Calculated properties

Within r²SCAN, a substitutional Au impurity at the Li site in LiPd2 (No. 227) (1/8 substitution) is found to have an electronic density of states near the Fermi level (within about 0.4 eV) of 0.463 states/eV per atom.
A substitutional Sb impurity at the Al site (site 1 of 2) in D022 NbAl3 (1/27 substitution) was studied in rMS-RPBEl, where its electronic density of states near the Fermi level (within about 0.4 eV) equals 0.244 states/eV per atom.
Mo4Co3 (No. 191) was studied in r²SCAN, where its electronic density of states near the Fermi level (within about 0.4 eV) equals 1.029 states/eV per atom, its G_VRH equals 121.5 GPa, its aggregate Young's modulus Y (VRH) equals 319.1 GPa, its elastic stiffness c11 equals 438.8 GPa, its elastic stiffness c12 equals 258.7 GPa and its elastic stiffness c13 equals 143.8 GPa.
Within HSE, NbRuAu (Cmcm) is found to have an electronic density of states near the Fermi level (within about 0.4 eV) of 0.346 states/eV per atom.
Within HSE12, Ru2Ag3Cu3 (No. 12) is found to have an electronic density of states near the Fermi level (within about 0.4 eV) of 0.474 states/eV per atom.
W2Mo2CrC5 (No. 38) was studied in r²SCAN, where its electronic density of states near the Fermi level (within about 0.4 eV) equals 0.213 states/eV per atom.
Within vdW-DF2, Ba2AgZn7 (No. 115) is found to have an electronic density of states near the Fermi level (within about 0.4 eV) of 0.626 states/eV per atom.
Ag (No. 63) was studied in LDA, where its electronic density of states near the Fermi level (within about 0.4 eV) equals 0.275 states/eV per atom.